First-principles data

alpha-SnO (space group P4/nmm, no. 129), defect pair of a H interstitial defect and Y on the Sn site, C_4v-symmetric defect with net charge 0
functional: r²SCAN
bond length H-Y (at the defect): 2.061 Å
net spin moment: 0 μB